Computed values

compound  symmetry  case  method  remark  result
molybdenite (MoS2)  P63/mmc, #194  substitutional F impurity at the S site adjacent to a substitutional N impurity at the S site, 2H polytype, at the measured lattice, charge 0, C3v symmetry, local vibrational mode: the 3rd highest of 3, mostly of atoms other than the defect's N and F, in a phonon gap  DFT (r2SCAN)  its lab check passed, but had no case like this  harmonic wavenumber 257 cm^-1; harmonic vibrational frequency with the defect's ¹⁴N replaced by ¹⁵N 257 cm^-1
Co  Fm-3m, #225  Ti-C pair (Ti on Co's site and interstitial C), 108-site supercell  DFT (r2SCAN)  not checked against measurements; r2SCAN overstates cobalt's moment; only an order of magnitude, with no vibrational entropy  log₁₀ K_eq for the pairing reaction X + Y ⇌ XY at 100 °C (dilute limit, concentrations normalized per host atom) 4.9; log₁₀ K_eq for the pairing reaction X + Y ⇌ XY at 400 °C (dilute limit, concentrations normalized per host atom) 3.1
reaction Mo((CH3)3CN)2(NH3)* = Mo((CH3)3CN)2(NH2)* + H* on the β-Mo2N(001) surface terminated by Mo/N  -  -  optB88-vdW//rev-vdW-DF2  the same calculation in rev-vdW-DF2 missed its lab check; the program warned about an electronic state  E_a from the adsorbed reactant 0.98 eV
initially clean Si(111)-(2×2) adatom–rest-atom surface after adsorption of 10.4 I atoms per nm²  -  reaction HI(g) → I(surface) + 1/2 H2(g), 1.53 nm² cell  r2SCAN+rVV10  this method missed its lab check on metals; a rebuilt layer, which a real surface needn't reach  ΔE_r averaged over coverage from 0 to this value -1.23 eV
HfO2/SiO2 bilayer on (001)-oriented Si0.5Ge0.5 epitaxially strained to the Si lattice  -  O atom (bonded to 2 Si at 1.61 Å with an angle of 146°; 2.5 Å into the amorphous SiO2 from the Si0.5Ge0.5/SiO2 interface at the channel's upper face) in a stack  PBEsol ΔSCF on HSE06 geometries  atoms' shifts narrowly missed their lab check; one small model of the interface; the alloy is an ordered stand-in  O 1s binding energy shift with respect to the average peak position within the amorphous SiO2 on the upper surface of the channel -0.03 eV; oxygen 1s chemical shift excluding final-state screening, referred to the average photoemission line inside the amorphous SiO2 on the upper surface of the channel -0.04 eV; screening contribution to the O 1s binding-energy shift, referenced to the average inside the amorphous SiO2 on top of the channel 0.01 eV
amorphous In-Ga-Zn-O (In:Ga:Zn = 1:2:1)  -  O atom (bonded to 1 In and 2 Ga; 3.76 Å from the defect) at interstitial H (charge +1; as a hydroxyl; nearest metals Ga at 2.4 Å, Ga at 2.5 Å, Zn at 2.9 Å, In at 3.1 Å and Ga at 3.2 Å)  HSE06 on r2SCAN geometries  such values missed their lab check; a learned potential made the glass  NQCC C_Q for ¹⁷O 5.71 MHz
α-cristobalite SiO2(101) with 4.9 single silanols per nm²  -  reaction O-Ga(NMe2)2* + H2O → O-Ga(NMe2)(OH)* + HNMe2 (co-reactant's ligand exchange; following O-H* + Ga(NMe2)3 → O-Ga(NMe2)2* + HNMe2; the grafted Ga is bonded to one O and one OH of the surface), 1.63 nm² cell  r2SCAN+rVV10  -  slab HOMO energy vs. vacuum before reaction -5.57 eV; slab LUMO energy relative to vacuum before the reaction step -1.13 eV; change in the supercell dipole moment along the outward surface normal from the pre-reaction surface to the TS 0.21 e Å
monoclinic ZrO2  P21/c, #14  substitutional Ge impurity at the Zr site adjacent to a substitutional Hf impurity at the Zr site, charge -1, spin 1/2, about C1 symmetry, nucleus: O with 3 Zr at 2.08 to 2.19 Å, 2.57 Å from the atom with the most spin  hybrid DFT (HSE06)  this charge is never the stable one  p contribution to the site's PAW-sphere spin magnetisation 0.023 electrons
an extra Ir atom in amorphous Y2O3  -  charge +1, Fermi level at mid-gap, mean over cells' lowest sites  DFT (r2SCAN)  not checked against measurements; a learned potential made the glass; the glass settled further in some cells  heat of solution relative to bulk Ir 1.63 eV; insertion energy relative to an isolated Ir atom -5.48 eV
gallium phosphide GaP  -  substitutional Zn impurity at the Ga site adjacent to a P monovacancy, in its lowest form at each charge  DD-r2SCAN  not checked against measurements  relaxation volume ΔV_rel of the +2 charge state, Fermi energy at the valence band edge 16.9 Å³; relaxation volume of the defect with charge +2, electron chemical potential at the CBM 11.2 Å³; dE_f/dε_∥ ((001) biaxial strain, tension positive, charge state +2, E_F = E_VBM) -110 meV/%; dE_f/dε for uniaxial stress ∥ [110] (ε > 0 in tension, q = +2, E_F = E_VBM, min. over orientations) -64 meV/%; strain coefficient of the formation energy (tension positive) for uniaxial loading along [110] with free lateral relaxation, most positive over orientations, charge +2, Fermi level at E_V -44 meV/%
monoclinic HfO2(001) sandwiched between TaN(001) electrodes  -  O atom (bonded to 2 Hf at 2.00 to 2.20 Å and 1 Ta at 2.02 Å; 3.7 Å from the defect's centre; 1.8 Å into the monoclinic HfO2(001) from the electrode's outer plane) at Al on Hf's site (3.2 Å into the monoclinic HfO2(001) from the electrode's outer plane) in a stack  LAK ΔSCF on r2SCAN geometries  atoms' shifts narrowly missed their lab check; one small model of the interface; the stack has a lower, rebuilt form; includes a wider rearrangement of the stack; atoms move off their sites; the oxide's binding energies are probably too high  Fermi-level-referenced O 1s binding energy (calibrated with one measured line) 531.05 eV
otherwise uncovered AlN(11-20)  -  reaction Cl* + H* → HCl(g) (recombinative desorption) at two bonded surface atoms (Al-Cl and N-H), 1.07 nm² cell  r2SCAN+rVV10  -  post-step minus pre-step surface dipole moment per cell (outward positive, any released gas excluded) 0.30 e Å
β-Si3N4(0001) (NH2: 6.0 nm⁻², NH: 6.0 nm⁻²)  -  band of the Si-N stretch of NH bonded to Hf and Si (one mode per cell) at the reacting site after the step N-Hf(NH2)(NMe2)2* + NH3 → N-Hf(NH2)2(NMe2)* + HNMe2 (earlier: Hf(NMe2)4 binds at N-H and loses NMe2 as HNMe2, then NH3 replaces the grafted group's NMe2 with NH2, releasing HNMe2), 1.5 nm² cell  DFT-PBEsol  not checked against measurements; another conformer than in r2SCAN+rVV10; the product may have lower forms  out-of-plane IR intensity per cell 17 km/mol
Al(Me-amd)(C2H5)2 adsorbed on Al-terminated Ni2Al3(10-11)  -  Me-amd: N,N'-dimethylacetamidinate  rev-vdW-DF2  this method missed its lab check  surface binding energy of the adsorbate, E_b (negative if bound) -2.30 eV; formation energy taking Al(s), CH4(g), NH3(g) and H2(g) as the reference states 3.84 eV
tetragonal rutile SnO2  -  substitutional Mn impurity at the Sn site, charge -1, spin 2, about C2h symmetry, nucleus: O with 2 Sn at 2.00 to 2.01 Å and 1 Mn at 2.12 Å, 2.12 Å from the atom with the most spin, mean of 2 alike  DD-PBE0 on HSE06 geometries  -  ¹⁷O A_iso -13.2 MHz; electron–nuclear dipolar coupling constant T for ¹⁷O (A∥ = A_iso + 2T) -1.60 MHz; C_Q(¹⁷O) 5.78 MHz; site spin magnetisation (Voronoi-cell integration) 0.056 electrons
aqueous conversion of [WO2(C9H6NO)(OH)2]⁻ (distorted octahedral, singlet, ligand bound by 1 phenolic O and 1 ring N) to [WO3(C9H6NO)]⁻ (trigonal bipyramidal, singlet, ligand bound by 1 phenolic O and 1 ring N)  -  balanced by liquid water; ligand, in any protonation state: 8-hydroxyquinolinate  LC-ωPBE-D3(BJ)/SMD//B3LYP-D4 with no outer waters  not checked against measurements  change in standard Gibbs free energy at 25 °C 7.5 kJ mol⁻¹